Calculated properties

BeAlZrBO₆ (#2) was studied in DD-RSH-CAM with spin-orbit coupling, where its calculated band gap equals 7.3 eV.
Pt₄Ga₇ (#215) was studied in r2SCAN, where its calculated band gap equals 0.0 eV.
MgBeH₄ (#62) was studied in HSE06, where its calculated band gap equals 5.0 eV.
In₂GeS₅ (#12) was studied in r2SCAN, where its calculated band gap equals 1.8 eV.
Si(CN₂)₂ (#224) was studied in r2SCAN+rVV10, where its calculated band gap equals 4.8 eV.
Within HSE06, C₁₄H₈N₂Se (#4) is found to have a calculated band gap of 1.3 eV.
Within HSE06, Cs₂ErGaBr₆ (#14) (remark: 4f levels left out) is found to have a calculated band gap of 4.0 eV.
CsRbCu₄F₁₂ (#4) was studied in HSE06, where its calculated band gap equals 1.2 eV.